1. Al(acac)Cl adsorbed on Al/Ru-terminated RuAl(110), acac: acetylacetonate: rev-vdW-DF2 d_min(Al–Ru), adsorbate Al to surface Ru 2.47 Å, shortest Al_ads–Al_surf distance 2.77 Å, d_min(C–Ru), adsorbate C to surface Ru 2.19 Å, d_min(H–Ru), adsorbate H to surface Ru 1.84 Å, d_min(C–Al), adsorbate C to surface Al 2.51 Å, d_min(O–Al), adsorbate O to surface Al 1.95 Å